Calculated properties

CaEu₂O₆Os [#14] | r²SCAN | magnetization: 0.87 T | spin polarization of the density of states at the Fermi level: 100 %